Calculated properties

clean (0001) face of Al2O3 in the alpha phase, surface Al atom (bonded to 3 O, and to Cl of the adsorbate; 0.3 Å above the adsorbate-free surface's top heavy atom) beside intact adsorbed SiHCl3, surface coverage 0.73 nm⁻² by r2SCAN on r2SCAN+rVV10 geometries (remark: at best metastable, as a reacted form is lower; a bond of the surface opens) -> atoms-in-molecules (AIM) charge on Al in the ground state 2.46 e, q_Bader(Al) with the core hole (hole charge included) 2.90 e